Simulation summary

1. As1 Au1 C2 Mn4 in P-6m2, No. 187: DFT-PBEsol lowest optical phonon at the zone centre (negative if imaginary) 73.61 cm⁻¹